Simulation summary

* TlYO2 (space group R-3m), (0001) face: r2SCAN+rVV10 (remark: may be polar) surface energy 1.09 J/m2
* Nb6I13F (space group C2221): HSE06 hybrid DFT calculated band gap 0.95 eV
* FeTi4Sn3O16 (space group C2/m): r2SCAN+U largest atomic moment 3.40 μB, magnetisation 0.00 T, lead of parallel spins over the best other order -4.6 meV per magnetic atom
* Mn2Ti2F15 (space group P2_1), (20-1) face: r2SCAN+U+rVV10 surface energy 0.24 J/m2
* FeAl6 (space group Cmcm): r2SCAN meta-GGA root-mean-square Fermi velocity 4.17 10⁵ m/s, plasma frequency along a 1.81 eV, plasma frequency along b 4.02 eV, plasma frequency along c 3.44 eV
* Y3Pt8Ga3 (space group Pm-3m): r2SCAN meta-GGA density 12.70 g/cm³, energy above competing phases 276 meV/atom, cohesive energy 5.54 eV/atom, states at Fermi level 0.50 per eV per atom
* NiSc7I12 (space group R-3), (11-20) face: r2SCAN+rVV10 surface energy 0.21 J/m2
* NbSn2 (space group Fddd): r2SCAN meta-GGA calculated band gap 0.00 eV; vs experiment: band gap = 0 eV (a metal, no gap)
* Ca2Rh2Zn (space group Immm): r2SCAN meta-GGA formation energy -0.49 eV/atom
* Ba2ZnGaAsO3 (space group P2_1/c): HSE06 hybrid DFT calculated least direct gap 1.23 eV, calculated band gap with spin-orbit coupling 1.12 eV
* In4GaAs5 (space group R3m): r2SCAN+rVV10 formation energy -0.35 eV/atom
* Cs3ScBr6 (space group R-3c): r2SCAN+rVV10 calculated band gap 3.70 eV